First-principles data

With HSEsol, we obtain for In4ScAlN6 [Cm] (remark: doubtful: it includes the strain energy of another functional's geometry) a ΔH_mix relative to In2AlN3 (Cmc21) and In2ScN3 (Cmc21) of 12.70 meV atom⁻¹.